## Cu1 Dy1 Pb1 Se3 (Pnma)
r2SCAN shifted to the HSE06 gap results
long-wavelength index of refraction: 3.06
clamped-ion dielectric permittivity ε(∞): 9.33
real part of the complex refractive index at 589 nm: 3.53
double refraction at long wavelengths: 0.106
birefringence at a wavelength of 589 nm: 0.227
threshold energy for direct absorption of 1 per micrometer: 2.20 eV

## Ce1 Na2 S6 Sb2 (C2/m)
r2SCAN+rVV10 shifted to the HSE06 gap results
long-wavelength index of refraction: 2.82
clamped-ion dielectric permittivity ε(∞): 7.97
real part of the complex refractive index at 589 nm: 3.11
double refraction at long wavelengths: 0.520
birefringence at a wavelength of 589 nm: 0.921
threshold energy for direct absorption of 1 per micrometer: 1.75 eV

## K1 Mn1 Rb1 S3 (P-1)
r2SCAN+rVV10 shifted to the HSE06 gap results
long-wavelength index of refraction: 2.32
clamped-ion dielectric permittivity ε(∞): 5.38
real part of the complex refractive index at 589 nm: 2.40
double refraction at long wavelengths: 0.495
birefringence at a wavelength of 589 nm: 1.325
threshold energy for direct absorption of 1 per micrometer: 1.27 eV

## Ag1 F6 Zn2 (C2/m)
r2SCAN shifted to the HSE06 gap results
long-wavelength index of refraction: 1.75
clamped-ion dielectric permittivity ε(∞): 3.07
real part of the complex refractive index at 589 nm: 1.95
double refraction at long wavelengths: 0.163
birefringence at a wavelength of 589 nm: 0.167
threshold energy for direct absorption of 1 per micrometer: 2.32 eV

## F8 Os1 Rb2 (Imm2)
r2SCAN shifted to the HSE06 gap+SOC results
long-wavelength index of refraction: 1.56
clamped-ion dielectric permittivity ε(∞): 2.44
real part of the complex refractive index at 589 nm: 1.58
double refraction at long wavelengths: 0.040
birefringence at a wavelength of 589 nm: 0.042
Abbe number: 46

## Ti3Ni4Bi4 (I-42m)
r2SCAN shifted to the HSE06 gap results
long-wavelength index of refraction: 4.70
clamped-ion dielectric permittivity ε(∞): 22.1
real part of the complex refractive index at 589 nm: 4.22
double refraction at long wavelengths: 0.066
birefringence at a wavelength of 589 nm: 0.253
threshold energy for direct absorption of 1 per micrometer: 1.20 eV

## C16H39NaO6Si3 (R3)
r2SCAN+rVV10 shifted to the HSE06 gap results
long-wavelength index of refraction: 1.59
clamped-ion dielectric permittivity ε(∞): 2.52
real part of the complex refractive index at 589 nm: 1.60
double refraction at long wavelengths: 0.016
birefringence at a wavelength of 589 nm: 0.018
Abbe number: 52

## CsFeInF6 (C2)
r2SCAN+U shifted to the HSE06 gap results
long-wavelength index of refraction: 1.44
clamped-ion dielectric permittivity ε(∞): 2.08
real part of the complex refractive index at 589 nm: 1.45
double refraction at long wavelengths: 0.011
birefringence at a wavelength of 589 nm: 0.012
Abbe number: 61

## Ag2 O8 Sr5 (I4/mmm)
r2SCAN shifted to the HSE06 gap results
long-wavelength index of refraction: 2.15
clamped-ion dielectric permittivity ε(∞): 4.63
real part of the complex refractive index at 589 nm: 2.28
double refraction at long wavelengths: 0.404
birefringence at a wavelength of 589 nm: 0.535
threshold energy for direct absorption of 1 per micrometer: 3.01 eV

## rhombohedral NdAlO3
r2SCAN shifted to the HSE06 gap results
long-wavelength index of refraction: 1.99
clamped-ion dielectric permittivity ε(∞): 3.96
real part of the complex refractive index at 589 nm: 2.02
double refraction at long wavelengths: 0.029
birefringence at a wavelength of 589 nm: 0.030
Abbe number: 51

## Ca2Cd2As3 (C2/m)
r2SCAN shifted to the HSE06 gap results
long-wavelength index of refraction: 3.32
clamped-ion dielectric permittivity ε(∞): 11.0
real part of the complex refractive index at 589 nm: 3.94
double refraction at long wavelengths: 0.175
birefringence at a wavelength of 589 nm: 0.556
threshold energy for direct absorption of 1 per micrometer: 1.08 eV

## Rb2Er2PaTe6 (C2/m)
r2SCAN+rVV10 shifted to the HSE06 gap results
long-wavelength index of refraction: 2.32
clamped-ion dielectric permittivity ε(∞): 5.38
real part of the complex refractive index at 589 nm: 2.49
double refraction at long wavelengths: 0.188
birefringence at a wavelength of 589 nm: 0.290
threshold energy for direct absorption of 1 per micrometer: 2.25 eV

## Rb3Mn2Br5Cl2 (I4/mmm)
r2SCAN+U+rVV10 shifted to the HSE06 gap results
long-wavelength index of refraction: 1.77
clamped-ion dielectric permittivity ε(∞): 3.12
real part of the complex refractive index at 589 nm: 1.80
double refraction at long wavelengths: 0.018
birefringence at a wavelength of 589 nm: 0.021
Abbe number: 30

## Cr1 O3 Y1 (C2/c)
r2SCAN+U shifted to the HSE06 gap results
long-wavelength index of refraction: 2.10
clamped-ion dielectric permittivity ε(∞): 4.43
real part of the complex refractive index at 589 nm: 2.15
double refraction at long wavelengths: 0.043
birefringence at a wavelength of 589 nm: 0.043
Abbe number: 36

## Bi2 S5 Sn2 (P-3m1)
r2SCAN shifted to the HSE06 gap+SOC results
long-wavelength index of refraction: 4.83
clamped-ion dielectric permittivity ε(∞): 23.3
real part of the complex refractive index at 589 nm: 4.02
double refraction at long wavelengths: 0.475
birefringence at a wavelength of 589 nm: 0.134
threshold energy for direct absorption of 1 per micrometer: 0.52 eV

## Bi2 Mn1 O6 Zn1 (P4mm)
r2SCAN+U shifted to the HSE06 gap results
long-wavelength index of refraction: 2.48
clamped-ion dielectric permittivity ε(∞): 6.16
real part of the complex refractive index at 589 nm: 2.68
double refraction at long wavelengths: 0.208
birefringence at a wavelength of 589 nm: 0.297
threshold energy for direct absorption of 1 per micrometer: 2.41 eV

## As1 Br1 Hg1 S2 (P2_1/m)
r2SCAN+rVV10 shifted to the HSE06 gap results
long-wavelength index of refraction: 3.11
clamped-ion dielectric permittivity ε(∞): 9.64
double refraction at long wavelengths: 1.660
birefringence at a wavelength of 589 nm: 0.685
threshold energy for direct absorption of 1 per micrometer: 1.64 eV
theoretical absorption edge offset above E_g: 0.04 eV

## Ge1 Na1 (C2/c)
r2SCAN shifted to the HSE06 gap results
long-wavelength index of refraction: 3.28
clamped-ion dielectric permittivity ε(∞): 10.8
real part of the complex refractive index at 589 nm: 4.49
double refraction at long wavelengths: 0.162
birefringence at a wavelength of 589 nm: 0.929
threshold energy for direct absorption of 1 per micrometer: 1.42 eV

## BiGaCrO6 (P42nm)
r2SCAN shifted to the HSE06 gap results
long-wavelength index of refraction: 2.43
clamped-ion dielectric permittivity ε(∞): 5.89
real part of the complex refractive index at 589 nm: 2.63
double refraction at long wavelengths: 0.094
birefringence at a wavelength of 589 nm: 0.111
threshold energy for direct absorption of 1 per micrometer: 2.47 eV

## Cr1 H6 Li3 (R-3c)
r2SCAN shifted to the HSE06 gap results
long-wavelength index of refraction: 1.87
clamped-ion dielectric permittivity ε(∞): 3.50
real part of the complex refractive index at 589 nm: 1.93
double refraction at long wavelengths: 0.045
birefringence at a wavelength of 589 nm: 0.049
Abbe number: 21

## C32H30N4O10 (P-1)
r2SCAN+rVV10 shifted to the HSE06 gap results
long-wavelength index of refraction: 1.80
clamped-ion dielectric permittivity ε(∞): 3.26
real part of the complex refractive index at 589 nm: 1.88
double refraction at long wavelengths: 0.434
birefringence at a wavelength of 589 nm: 0.531
Abbe number: 14

## NZP-type SrZr4(PO4)6
r2SCAN shifted to the HSE06 gap results
long-wavelength index of refraction: 1.66
clamped-ion dielectric permittivity ε(∞): 2.75
real part of the complex refractive index at 589 nm: 1.68
double refraction at long wavelengths: 0.013
birefringence at a wavelength of 589 nm: 0.014
Abbe number: 49

## Sr2La2CuMnO8 (C2/m)
r2SCAN+U shifted to the HSE06 gap results
long-wavelength index of refraction: 2.45
clamped-ion dielectric permittivity ε(∞): 6.02
real part of the complex refractive index at 589 nm: 2.79
double refraction at long wavelengths: 0.570
birefringence at a wavelength of 589 nm: 1.066
threshold energy for direct absorption of 1 per micrometer: 1.60 eV

## AgSc(SO4)2 (C2/m)
r2SCAN shifted to the HSE06 gap results
long-wavelength index of refraction: 1.66
clamped-ion dielectric permittivity ε(∞): 2.77
real part of the complex refractive index at 589 nm: 1.68
double refraction at long wavelengths: 0.018
birefringence at a wavelength of 589 nm: 0.019
Abbe number: 57

## Eu1 H4 Mg1 (Cmc2_1)
r2SCAN shifted to the HSE06 gap results
long-wavelength index of refraction: 2.24
clamped-ion dielectric permittivity ε(∞): 5.01
real part of the complex refractive index at 589 nm: 3.06
double refraction at long wavelengths: 0.036
birefringence at a wavelength of 589 nm: 0.400
threshold energy for direct absorption of 1 per micrometer: 1.99 eV

## normal spinel Mg2TiO4 (Fd-3m)
r2SCAN shifted to the HSE06 gap results
long-wavelength index of refraction: 1.88
clamped-ion dielectric permittivity ε(∞): 3.54
real part of the complex refractive index at 589 nm: 1.91
Abbe number: 40
threshold energy for direct absorption of 1 per micrometer: 6.36 eV
theoretical absorption edge offset above E_g: 0.06 eV
experiment: refractive index 1.959 (cubic, at 589 nm)

## MgBeTe2 (P-4m2)
r2SCAN+rVV10 shifted to the HSE06 gap results
long-wavelength index of refraction: 2.45
clamped-ion dielectric permittivity ε(∞): 5.98
real part of the complex refractive index at 589 nm: 2.59
double refraction at long wavelengths: 0.013
birefringence at a wavelength of 589 nm: 0.014
Abbe number: 13

## Al1 As1 S4 (I222)
r2SCAN+rVV10 shifted to the HSE06 gap results
long-wavelength index of refraction: 2.15
clamped-ion dielectric permittivity ε(∞): 4.64
real part of the complex refractive index at 589 nm: 2.24
double refraction at long wavelengths: 0.211
birefringence at a wavelength of 589 nm: 0.225
Abbe number: 18

## In3 Pa1 Se8 Y3 (R-3m)
r2SCAN+rVV10 shifted to the HSE06 gap results
long-wavelength index of refraction: 2.68
clamped-ion dielectric permittivity ε(∞): 7.19
real part of the complex refractive index at 589 nm: 2.93
double refraction at long wavelengths: 0.074
birefringence at a wavelength of 589 nm: 0.154
threshold energy for direct absorption of 1 per micrometer: 1.63 eV

## O3 Sm2 (C2/m)
r2SCAN shifted to the HSE06 gap results
long-wavelength index of refraction: 2.00
clamped-ion dielectric permittivity ε(∞): 3.99
real part of the complex refractive index at 589 nm: 2.03
double refraction at long wavelengths: 0.043
birefringence at a wavelength of 589 nm: 0.046
Abbe number: 42

## Cs2 F6 Na1 Tl1 (Fm-3m)
r2SCAN shifted to the HSE06 gap results
long-wavelength index of refraction: 1.55
clamped-ion dielectric permittivity ε(∞): 2.40
real part of the complex refractive index at 589 nm: 1.56
Abbe number: 59
threshold energy for direct absorption of 1 per micrometer: 6.05 eV
theoretical absorption edge offset above E_g: 0.39 eV

## Na3 Pa1 S4 (Cmmm)
r2SCAN shifted to the HSE06 gap results
long-wavelength index of refraction: 2.20
clamped-ion dielectric permittivity ε(∞): 4.85
real part of the complex refractive index at 589 nm: 2.34
double refraction at long wavelengths: 0.237
birefringence at a wavelength of 589 nm: 0.288
Abbe number: 10